Task: estimate the PBEsol with a finer k-mesh on r2SCAN+rVV10 geometries result for a wurtzite-type Al0.67Sc0.33N(0001) capacitor with Ti-terminated TiN(111) electrodes at zero bias (8 cation planes thick, ordered alloy with zigzag chains of the rarer cation, rock-salt TiN strained to fit the film, abrupt single-domain model, with 1/3 H added for each outermost cation at its top interface, polarized toward the top interface) (remark: not checked against measurements; the electrode is strained by up to 5.6%; includes any change in the interface's reconstruction).
Answer: uncorrected E_add(H) relative to the stoichiometric interface and H2 at 0 K -1.08 eV per H added

Q: What does harmonic transition-state theory on RPBE//rev-vdW-DF2 give for Ta(CH3OH)(CH3O)3N(ads) → Ta(CH3O)3N(ads) + CH3OH(ads) on ε-TaN(10-11) (N termination)?
A: The log10(k_f/s⁻¹) at 200 °C is 13.0, the log10(k_f/s⁻¹) at 300 °C is 13.1, the log10(k_f/s⁻¹) at 400 °C is 13.1 and the log10(k_rev/s⁻¹) at 300 °C, per site at unit coverages is 3.7.

Task: estimate the r2SCAN+rVV10 result for the band of the Al-O stretch of OH bonded to two Al and Hf (mixed with the Al-O stretch of OH bonded to two Al; one mode per cell) at the reacting site after the step O-H* + O-Hf(OH)3* → (O)2Hf(OH)2* + H2O (earlier: HfCl4 binds at O-H and loses Cl as HCl, then H2O replaces the grafted group's Cl with OH, releasing HCl (three times)) on (0001)-oriented α-Al2O3 with a hydroxylated surface (15.3 bridging OH sites/nm²) (1.4 nm² cell) (remark: such values missed their lab check in r2SCAN+rVV10; the product may have lower forms; less sure, as it couples to atoms that were held).
Answer: wave number (harmonic) 657 cm^-1

Task: estimate the DFT-PBEsol result for the band of the Al-O stretch of O bonded to Al and two Zn (mixed with the skeletal bend at Zn bonded to four O; one mode per cell) at the reacting site before the step O-AlCl2* + H2O → O-AlCl(OH)* + HCl (earlier: AlCl3 monomer binds at O-H and loses Cl as HCl) on amorphous InGaZnO4 with 6.9 OH per nm² (1.2 nm² cell) (remark: such values missed their lab check in r2SCAN+rVV10; one small patch, and a learned potential made the glass).
Answer: wave number (harmonic) 816 cm^-1

Task: estimate the transition-state theory on r2SCAN+rVV10 with PBEsol's prefactor result for an individual Si atom on the (100) surface of Pd (remark: this method missed its lab check on barriers; the slab's magnetism may be an artefact; the prefactor is assumed, and may be tenfold off).
Answer: k_ex per path, adatom ↔ surface atom (T = 25 °C) 2700 s⁻¹, k_ex per path, adatom ↔ surface atom (T = 100 °C) 220000 s⁻¹, k_ex per path, adatom ↔ surface atom (T = 250 °C) 3.3e+07 s⁻¹ and k_ex per path, adatom ↔ surface atom (T = 400 °C) 5.3e+08 s⁻¹

Q: What does harmonic transition-state theory on optB88-vdW//rev-vdW-DF2 give for Ni(CH2CHCH2)2* dissociation to Ni(CH2CHCH2)(CH2CCH2)* + H* on Ni-terminated δ-Ni2Si(100) (cell axes ordered b < a < c) (remark: the same calculation in rev-vdW-DF2 missed its lab check on barriers)?
A: The log10(k_f/s⁻¹) at 200 °C is 3.0, the log10(k_f/s⁻¹) at 300 °C is 4.7 and the log10(k_f/s⁻¹) at 400 °C is 6.0.

Task: estimate the ωB97M-V/SMD//B3LYP-D4 result for the second transition state in the aqueous cleavage of the Si-O bond of Si(CH3)2-O in the ring Si(CH3)2O(SiH2O)3 (a cluster model of a low-k organosilicate) by HF (3 further explicit waters, etchant at 1 mol/L, associative path; at this point: Si-O breaks and 2 H transfers).
Answer: Wiberg bond order between the central Si and the leaving O 0.40, IAO partial charge of the central Si 1.69 e and leaving-oxygen IAO charge -1.00 e

Q: What does rev-vdW-DF2 on r2SCAN+rVV10 geometries give for the reaction Si-Si + H2S → Si-SH + H-Si of one molecule with one Si-Si bond in hydrogenated amorphous silicon carbide (SiC:H) with 42% H (modelled as Si40C44H60) (at one 2.4 Å bond picked for a low transition state, with the attacked Si bonded to 3 C and 1 Si, and the leaving Si to 3 C and 1 Si at angles of 96°, 101° and 118° to the bond) (remark: not checked against measurements; the glass is a bond-switching model)?
A: The pre-reactive complex energy relative to the separated reactants (free molecule and empty glass) is -0.26 eV.

Q: What does DFT-HSE06 give for a Si vacancy near the Si3N4/Si(001) interface (2.5 Å into the Si from interface 1, at a site bonded to 4 Si, Fermi level at the VBM of Si, against Si) (remark: one site in one model; includes a wider rearrangement of the stack; its rebonding leaves an atom further out short of a bond; not converged with the cell's size; not checked against measurements)?
A: The formation energy, charge state 0 is 3.06 eV and the formation energy, charge state -2 is 4.72 eV.

Q: What does HISS give for interstitial Se in zinc-blende ZnSe [F-43m] (net spin 1 μB at charge +1 and 0 μB at charge 0)?
A: The mass-weighted lattice relaxation ΔQ between the +1 and 0 charge states is 3.43 amu^½ Å and the ΔR_max between charge states +1 and 0 is 0.19 angstrom.

Q: What does HSE06 ΔSCF on r2SCAN+rVV10 geometries give for a Ti atom (in C12H21O2Ti; bonded to 2 O and 5 C, and to O of the surface) of the adsorbed product of the step O-H* + Ti(C5Me5)(OMe)3 → O-Ti(C5Me5)(OMe)2* + MeOH on hydroxylated (001) face of anatase-phase TiO2 bearing 4.7 terminal OH groups per square nanometer (coverage 0.78 per nm²) (remark: its lab check passed, but had no case like this; the real surface's full reconstruction is left out; its calibration, in a metal, may not carry over; the product may have lower forms; less sure for a transition metal in a compound)?
A: The Ti 2p3/2 binding energy (referenced to the vacuum level of the adsorbate-free surface, calibrated to one measured line) is 461.96 eV.

Q: What does r2SCAN+rVV10 give for calcium- and hafnium-codoped wurtzite Al0.75Sc0.25N, with 4.17% and 4.17% of cation sites occupied, respectively (stress-free, one quasi-random Al32Sc12Hf2Ca2N48 cell, uniform polarization reversal through the layered hexagonal structure) (remark: this method missed its lab check; real films switch at far lower fields)?
A: The E_c,int from the path's maximum slope, forward direction is 14.6 MV/cm and the intrinsic E_c from the steepest slope of the path (backward) is 12.4 MV/cm.

Task: estimate the LAK on r2SCAN geometries result for an O atom (bonded to 3 In; 2.88 Å from the defect) at interstitial H (charge +1; as a hydroxyl; nearest metals In at 2.5 Å, Zn at 2.5 Å, In at 2.6 Å, In at 2.8 Å and In at 3.0 Å) in a-InGaZnO (In:Ga:Zn = 4:1:1) (remark: such values missed their lab check; a learned potential made the glass).
Answer: C_Q(¹⁷O) 5.11 MHz

Task: estimate the RPBE-D3//r2SCAN+rVV10 result for HI adsorbed on bare monoclinic ZrO2(-111) (coverage 0.75 per nm², intact) (remark: not checked against measurements; at best metastable, as a reacted form is lower in r2SCAN+rVV10).
Answer: E_slab+ads − E_slab − E_ads,free -0.40 eV

Task: estimate the transition-state theory on RPBE//r2SCAN+rVV10 result for the reaction O-SiHCl(OH)* + H2O → O-SiH(OH)2* + HCl (co-reactant's ligand exchange; following O-H* + SiHCl3 → O-SiHCl2* + HCl and then O-SiHCl2* + H2O → O-SiHCl(OH)* + HCl; the grafted Si is bonded to one O of the surface) on α-cristobalite SiO2(101) with 4.9 single silanols per nm² (1.63 nm² cell) (remark: r2SCAN+rVV10 missed its lab check on barriers; a higher saddle may lie on the way; this method's largest rise lies between other states).
Answer: log10 of the pseudo-first-order rate constant (s⁻¹) for reaction of a free site with the gas at 1 Torr and 100 °C -8.6, log10 of the pseudo-first-order rate constant (s⁻¹) for reaction of a free site with the gas at 1 Torr and 200 °C -6.6, log10 of the pseudo-first-order rate constant (s⁻¹) for reaction of a free site with the gas at 1 Torr and 300 °C -5.3, log10 of the pseudo-first-order rate constant (s⁻¹) for reaction of a free site with the gas at 1 Torr and 400 °C -4.3, log10 k for the surface reaction of the adsorbed reactant (k in s⁻¹, 100 °C) -1.9 and log10 k for the surface reaction of the adsorbed reactant (k in s⁻¹, 200 °C) 1.0

Task: estimate the RPBE ΔSCF on r2SCAN+rVV10 geometries result for a C atom (bonded to O and Co) of intact adsorbed Co(CO)3(NO) on clean Ru(0001) surface (coverage 0.99 per nm²) (remark: not checked against measurements; partly dissociated, with a bond stretched by over 18%).
Answer: C 1s BE shift (adsorbate-free surface WF added, ref. C bound to O and Co in Co(CO)3(NO) gas) -2.98 eV